DFT results

compound, system, method, remark, result
I in place of one Si atom 1.5 Å below the Si-terminated CoSi2(111) surface, -, rev-vdW-DF2, "metastable, as the impurity lies over 1 eV lower away from the site", I height above the topmost atoms of the clean surface -1.34 angstrom; deviation of the iodine atom from the regular lattice position 0.12 angstrom; I–Co NN distance 2.39 angstrom; I–Si NN distance 2.82 angstrom; Bader charge on I -0.02 e; max. host atom displacement 0.30 angstrom
I_Cu defect 5.4 Å below the Cu(100) surface, -, rev-vdW-DF2, -, I height above the topmost atoms of the clean surface -5.24 angstrom; deviation of the iodine atom from the regular lattice position 0.11 angstrom; I–Cu NN distance 2.64 angstrom; Bader charge on I -0.10 e; max. host atom displacement 0.26 angstrom
(112) slab of tetragonal MoSi2 with one I atom substituted at the Mo site 3.1 Å below its Si-terminated surface, -, rev-vdW-DF2, "metastable, as a structure with a displaced host atom lies over 1 eV lower", I height above the topmost atoms of the clean surface -2.77 angstrom; deviation of the iodine atom from the regular lattice position 0.60 angstrom; I–Si NN distance 2.66 angstrom; I–Mo NN distance 2.74 angstrom; Bader charge on I -0.26 e; max. host atom displacement 1.06 angstrom
substitutional I impurity at a lattice site 3.8 Å beneath the (100) surface of Ir, -, rev-vdW-DF2, "the real surface reconstructs, unlike this one", I height above the topmost atoms of the clean surface -3.71 angstrom; deviation of the iodine atom from the regular lattice position 0.05 angstrom; I–Ir NN distance 2.80 angstrom; Bader charge on I 0.53 e; max. host atom displacement 0.12 angstrom
one I solute atom at a top-plane substitutional site of the Rh(211) stepped surface, I relaxes off the site, rev-vdW-DF2, -, I height above the topmost atoms of the clean surface 1.10 angstrom; deviation of the iodine atom from the regular lattice position 1.27 angstrom; I–Rh NN distance 2.73 angstrom; Bader charge on I -0.08 e; max. host atom displacement 0.06 angstrom
I in place of one Si atom 3.0 Å below the Si-terminated NiSi2(111) surface, -, rev-vdW-DF2, "a whole plane shifted sideways, so it may depend on the slab's size", I height above the topmost atoms of the clean surface -2.69 angstrom; deviation of the iodine atom from the regular lattice position 0.40 angstrom; I–Ni NN distance 2.49 angstrom; I–Si NN distance 2.88 angstrom; Bader charge on I -0.03 e; max. host atom displacement 1.21 angstrom